Crystal, Space group, Case, Functional, Remark, Result
Zn single atom + V_S(top) in free-standing 1H-WS2 monolayer, -, -, rev-vdW-DF2 on r2SCAN+rVV10 geometries, the same calculation in r2SCAN+rVV10 missed its lab check, "Eb at the lowest-energy site, relative to the free atom (positive = bound) 0.05 eV; penetration transition-state energy vs. free atom 5.58 eV; lowest-energy-site energy with respect to an adatom on the pristine monolayer 0.10 eV; ETS for penetration vs. adatom on the pristine sheet 5.72 eV"
bridged organosilica glass (SiCOH) with 25% CH2 and 75% O bridges (simulated as Si32C16O48H32), -, "one N2 molecule, in the ring of 12 Si, 3 C and 9 O atoms forming one cell's bottleneck, centered 1.72 Å from the closest atom of the undeformed glass, with a closest contact of 2.23 Å between N and H", transition-state theory on r2SCAN+rVV10, not checked against measurements; the glass is a bond-switching model; uncertain by an order of magnitude or more; a real film may be far more permeable, base-10 logarithm of the gas permeability of that cell in mol/(m·s·Pa) at 25 °C in the dilute limit -18.6; base-10 logarithm of the gas permeability of that cell in mol/(m·s·Pa) at 200 °C in the dilute limit -17.0; base-10 logarithm of the gas permeability of that cell in mol/(m·s·Pa) at 400 °C in the dilute limit -16.1
Heusler Au2ZrIn, Fm-3m, r2SCAN structure, DFT (PBEsol), -, areal ballistic conductance for transport normal to the (001) plane 0.497 ×10¹⁵ S/m²; areal ballistic conductance for transport normal to the (110) plane 0.513 ×10¹⁵ S/m²; areal ballistic conductance for transport normal to the (111) plane 0.545 ×10¹⁵ S/m²
the gas-phase ligand exchange IrCl3 + Al(CH3)3 → Ir(CH3)Cl2 + Al(CH3)2Cl, -, -, ωB97M-V//ωB97X-D3(BJ), not checked against measurements; strong spin-orbit coupling is left out, enthalpy change of the reaction at 298 K -167.6 kJ mol⁻¹; free enthalpy of reaction ΔrG at 100 °C and 1 bar -170.5 kJ mol⁻¹; free enthalpy of reaction ΔrG at 200 °C and 1 bar -171.6 kJ mol⁻¹; free enthalpy of reaction ΔrG at 300 °C and 1 bar -172.7 kJ mol⁻¹; free enthalpy of reaction ΔrG at 400 °C and 1 bar -173.9 kJ mol⁻¹
the aqueous oxidation of the Si-Si bond of SiF-Si across the dimer of a nine-atom cage cut from Si(100) and capped with H (a cluster model of silicon) by H2O2, -, "3 further explicit waters, etchant at 1 mol/L, multistep oxidation", PBE0-D3(BJ)/SMD//B3LYP-D4, this method missed its lab check; the change with temperature is unreliable, "log₁₀(k_TST/s⁻¹) per bond (80 °C, [etchant] = 1 M) 0.6"
Ti(NH)F4* on N/Ti-terminated TiN(100), -, -, rev-vdW-DF2, -, net atoms-in-molecules (AIM) charge of the adsorbate -1.43 e; work function change upon adsorption at one adsorbate per 1.07 nm² 1.48 eV; highest harmonic vibrational frequency of the adsorbate 3420 cm-1
hexagonal palladium silicide, "P-62m, hexagonal", V_Pd-V_Si divacancy, DFT (PBEsol), "the same calculation in r2SCAN missed its lab check on diffusion in compounds; a lower path may exist; may depend on the cell's size; the crystal distorts easily, so it may depend on the cell", "migration barrier perpendicular to the c axis 0.84 eV; Q⊥c (formation plus migration), stoichiometric crystal at 300 °C 3.54 eV; migration energy in the basal plane, referenced to the lowest-energy metastable state on the migration path 0.84 eV; c-axis migration barrier 0.58 eV; c-axis diffusion activation energy Q, E_f + Em, stoichiometric composition at 300 °C 3.28 eV; Em (∥ c) from the lowest metastable minimum on the path 0.58 eV"
α-quartz silica, "P3221, trigonal", "S–S complex (S_O–S_O), charge state 0", r2SCAN meta-GGA, -, q_Bader(O) averaged over 2 atoms 3.3 Å from the defect center -1.62 e; net Bader charge of one oxygen atom located 3.6 Å from the centre of the defect -1.61 e; net Bader charge of one oxygen atom located 3.7 Å from the centre of the defect -1.62 e; net Bader charge of one silicon atom located 3.7 Å from the centre of the defect 3.12 e; net Bader charge of one oxygen atom located 4.1 Å from the centre of the defect -1.61 e; net Bader charge of one oxygen atom located 4.2 Å from the centre of the defect -1.62 e